Computed values

[rVV10] Cd3NiO4 (#107): volume = 12.9 Å³ per atom
[DFT (PBEsol)] Ta2NbN3 (#25), +3% uniaxial strain along [010]: volume = 11.4 Å³ per atom